Simulation summary

Within HSE06, In in place of Si near the interface of amorphous SiO2 atop amorphous InGaZnO4 in model 2 (z = 5.7 Å into a-SiO2 (z = 0 at interface 1), bonding neighbors: 4 O) (remark: one site in one model; involves a charge at which the stack's own anions bond to each other; this method missed its lab check) is found to have a (+1/0) charge transition level above the VBM of amorphous InGaZnO4 of 0.12 eV, a thermodynamic transition level (+1/0), energy below the conduction band minimum of amorphous InGaZnO4 of 2.50 eV, a (+1/0) charge transition level above the VBM of amorphous SiO2 of 1.28 eV and a thermodynamic transition level (+1/0), energy below the conduction band minimum of amorphous SiO2 of 6.19 eV.